Computed values

Calculations on the reaction La-O + H2 → La-H + H-O of one molecule with one La-O bond in amorphous-phase La2Si2O7 (3-bond average, typical sites) with PBE0-D3(BJ) on r2SCAN+rVV10 geometries (remark: the same calculation in r2SCAN+rVV10 missed its lab check on reaction energies; a learned potential made the glass; the search is unsure in glasses with a metal; many such bonds gave no path; at some sites the attacked bond doesn't fully break) yield a reaction energy (from the free gas and the empty glass, negative if favourable) of 1.49 eV.

With HSE, we obtain for H_i–H_i in theta-aluminum(III) oxide (charge -1, spin 1/2, about C1 symmetry, nucleus: O with 3 Al at 1.76 to 1.83 Å, 2.53 Å from the atom with the most spin) (remark: this charge is never the stable one) a net p spin on the atom (in its PAW sphere) of 0.029 electrons.

Calculations on sulfur trapped by the rhodium vacancy in orthorhombic RhSi (rhodium monosilicide) [Pnma, No. 62] (S coordinated by 4 Si and 1 Rh) with r²SCAN yield a vibrational energy ħω of S in the fixed host (lowest of three modes) of 32 meV, a vibrational energy ħω of S in the fixed host (middle of three modes) of 42 meV and a vibrational energy ħω of S in the fixed host (highest of three modes) of 42 meV.

With ωB97X-D3(BJ), we obtain for the transition state of the gas-phase ligand exchange Cu(acac)2 + SiCl4 → Cu(acac)Cl + SiCl3OC(CH3)(CHC(CH3)(O)) (doublet path, step 2 of 2; acac: acetylacetonate) a Cu-O distance (bond that the reaction breaks) of 2.04 Å, a Cu-O Mayer bond order (bond that the reaction breaks) of 0.46, a Si-Cl distance (bond that the reaction breaks) of 2.67 Å, a Si-Cl Mayer bond order (bond that the reaction breaks) of 0.41, a Cu-Cl distance (bond that the reaction forms) of 2.24 Å and a Cu-Cl Mayer bond order (bond that the reaction forms) of 0.75.

With r²SCAN, we obtain for Si diffusion along the coincidence interface of Rh(111) with Si-terminated 3C-SiC(111) (matched at 4:3 surface cells, rotated by 30°, SiC strained by 0.7% and 0.7%) (remark: this method missed its lab check; an idealized interface) an activation energy including any defect formation (along [-101]) of 2.34 eV, an activation energy including any defect formation (along [1-21]) of 2.34 eV, an activation energy in the easiest direction minus the bulk's of -0.52 eV and an activation energy in the easiest direction minus the bulk's, plus the segregation energy of -0.63 eV.

With r²SCAN, we obtain for an O dangling bond (backed by one Si) near the interface of SiO2 on the polar faces of 4H-SiC (3.3 Å into the amorphous SiO2 from interface 1, the Si face, (0001), of 4H-SiC against SiO2, total charge +1, reaction: among the atoms of O-H + H on an anion, a step that breaks Si-C, O-H and O-H and forms C-H and O-H) (remark: one path at one site in one model; an end point may not be fully relaxed; the same calculation in HSE06 missed its lab check) an energy of the initial state relative to the neutral dangling bond alone, H2 in the gas and a hole at the valence edge of 4H-SiC of -3.89 eV.

Calculations on the B_Be defect in wurtzite beryllium monoxide (total spin moment of 1 μB in the -2 charge state and 0 μB in the -3 charge state, with a metastable structure in the -3 charge state) with DD-r2SCAN (remark: it has rearranged away from the named sites; one charge is never the lowest (negative U); such values missed their lab check) yield a vertical emission energy if radiative (electron capture at charge -2) of 0.08 eV, a vertical photoionization energy (electron release from charge -3) of 4.57 eV, a vertical emission energy if radiative (hole capture at charge -3) of 7.14 eV and a vertical photoionization energy (hole release from charge -2) of 11.63 eV.

Calculations on the Sb_Ti defect in tetragonal Ti2N (dititanium nitride) [P4_2/mnm, No. 136] (rich limits from the elemental reference phases or the onset of spontaneous vacancy formation, neglecting secondary compound phases) with optB86b-vdW on r2SCAN geometries (remark: not checked against measurements; may not be converged with the cell's size) yield a solution energy (Ti-rich, Sb from bulk Sb) of 4.33 eV and a solution energy (N-rich, Sb from bulk Sb) of 2.15 eV.

Calculations on a Zn atom (bonded to 4 O; 3.81 Å from the defect) at an O vacancy holding one H (charge -1; as H on metal; the missing O was bonded to 2 Ga and 1 Zn; nearest metals Ga at 1.2 Å, Ga at 1.7 Å, Zn at 2.7 Å, Ga at 3.5 Å and Zn at 3.6 Å) in amorphous Ga-Zn mixed oxide with a molar Ga-to-Zn ratio of 1:1 with LAK on r2SCAN geometries (remark: such values missed their lab check; a learned potential made the glass; metals trap two of the electrons) yield a quadrupole coupling C_Q of ⁶⁷Zn of 18.9 MHz.

With HSE, we obtain for the Br_O defect in cubic diindium trioxide (charge +2, spin 1/2, about C1 symmetry, nucleus: In with 5 O at 2.06 to 2.22 Å and 1 Br at 2.97 Å, 5.12 Å from the atom with the most spin) (remark: the isotropic part lacks core polarization) an isotropic ¹¹⁵In hyperfine coupling a of -45.5 MHz and an axial ¹¹⁵In hyperfine coupling b (A∥ = a + 2b) of 2.23 MHz.

With r2SCAN+rVV10//rev-vdW-DF2, we obtain for the reaction Cu(hfac)(vtms)* + O* → Cu(vtms)* + CF3C(O)2CHC(CF3)O* on Cu(111) (hfac: hexafluoroacetylacetonate, vtms: vinyltrimethylsilane, SiC5H12) (remark: the same calculation in rev-vdW-DF2 missed its lab check; only an estimate, as no saddle converged) an activation barrier from the separately adsorbed reactants of 0.61 eV.

With r2SCAN + T-matrix and Boltzmann transport, we obtain for W on Si's site in 4H-SiC [P63mc] (4H polytype, quasi-cubic (k) Si site, charge +1, 1 unpaired electron, no free-carrier scattering, 1e20 defects/cm³, 300 K, relaxation-time approximation) (remark: this method missed its lab check on dopants that give free carriers; the defect's scattering is probably a little low; leaves out scattering by the defect's spin or reorientation; rough, as its electronic state depends on the k-points) a phonon frequency (below which 50% of the heat is carried) of 5.2 THz and a phonon mean free path (below which 50% of the heat is carried) of 100 nm.

With harmonic transition-state theory on rev-vdW-DF2, we obtain for CHCHCHCHC* → CHCHC* + C2H2* on HfSi(210) (Si-term., b < c < a) (remark: this method missed its lab check on barriers; a much lower path may exist) a log10 of the forward rate constant in s⁻¹ (200 °C) of -3.6, a log10 of the forward rate constant in s⁻¹ (300 °C) of -0.7, a log10 of the forward rate constant in s⁻¹ (400 °C) of 1.3 and a log10 of the backward rate constant in s⁻¹ (300 °C, per site at unit coverages) of 1.6.

Calculations on the gas-phase reaction Sc(CH3O)Br2 + CH3OH → Sc(CH3O)2Br + HBr with collision-limit rate theory on PW6B95-D3(BJ)//ωB97X-D3(BJ) (remark: the same calculation in ωB97M-V missed its lab check on rates; no saddle was found, and the real rate may be far lower; the pair may be trapped as a complex) yield a log10 of an upper bound on the rate constant in cm³ molecule⁻¹ s⁻¹ (100 °C, high-pressure limit) of -14.2, a log10 of an upper bound on the rate constant in cm³ molecule⁻¹ s⁻¹ (200 °C, high-pressure limit) of -13.3, a log10 of an upper bound on the rate constant in cm³ molecule⁻¹ s⁻¹ (300 °C, high-pressure limit) of -12.7 and a log10 of an upper bound on the rate constant in cm³ molecule⁻¹ s⁻¹ (400 °C, high-pressure limit) of -12.3.

With r2SCAN+rVV10 on rev-vdW-DF2 geometries, we obtain for an ordered monolayer of the phosphonic acid C12H27O3P (R-PO(OH)2 → RPO3* + H2, R = dodecyl) on clean aluminum (111) surface (4.15 molecules/nm², 2 per cell) (remark: this kind of calculation missed its lab check; such changes were mostly too negative; a thicker slab binds a little more weakly) a change in work function on coating of -1.21 eV.

Calculations on the reaction Al* + 3 F* + 2 NH3(g) → Al vacancy + AlF3(NH3)2(g) at a top Al atom (originally bonded to 6 F) on α-AlF3(01-12) at the hexacoordinated surface site (1.92 nm² supercell) with ωB97M-V//r2SCAN+rVV10 (remark: not checked against measurements) yield an overall reaction energy per atom removed of 2.81 eV.